DFT results

Compound	Symmetry	System	Functional	Result
fluorite-type LuH₂	#225	neutral missing H atom (v_H), 24-atom cell	optB88-vdW	density of states within about 0.4 eV of the Fermi level 0.242 states/eV per atom
rhombohedral SrCu₄As₂	#166	Lu incorporated on the Sr sublattice (Lu_Sr), 1 in 4	r2SCAN	lattice constant a 4.141 Å; lattice constant c 23.14 Å; mean distance from the doped site to its 14 nearest neighbours 3.220 Å; change in volume per atom -3.015 %